## germanium (Ge), Sn$_\text{Ge}$, expt. lattice, Q = 0
DFT-r2SCAN results
remark: such values missed their lab check; one k-point can split like atoms by about 0.3 eV
initial-state Ge 2p core-level binding-energy shift relative to the perfect crystal, averaged over 4 atoms 2.6 Å from the defect center: -0.14 eV
initial-state Ge 2p core-level binding-energy shift relative to the perfect crystal, averaged over 11 atoms 4.0 Å from the defect center: -0.01 eV
initial-state Ge 2p core-level binding-energy shift relative to the perfect crystal, averaged over 4 atoms 4.7 Å from the defect center: 0.02 eV